First-principles data

We ran scattering in proportion to the density of states in r2SCAN with spin-orbit coupling on PtUO4 (C2/m) (temperature: 600) and found that its S (undoped, T = 600 K, τ⁻¹ ∝ DOS) is 544 μV/K.
We ran scattering in proportion to the density of states in r2SCAN with spin-orbit coupling on Li2CeP2 (P-3m1) (temperature: 600) and found that its S (undoped, T = 600 K, τ⁻¹ ∝ DOS) is 767 μV/K.